DFT results

When triclinic C₈H₇Cl₂N₃S (P1̄, No. 2) is calculated with r²SCAN+rVV10, the density of states effective mass for electrons is 3.1 mₑ, the electron effective density of states (Nc) at room temperature is 1.4e+20 cm⁻³, the gap to the next-higher conduction band is 0.27 eV, the valence-band hole effective mass is 5.1 mₑ, the hole density-of-states effective mass is 6.0 mₑ and the valence-band effective DOS at room temperature is 3.6e+20 cm⁻³.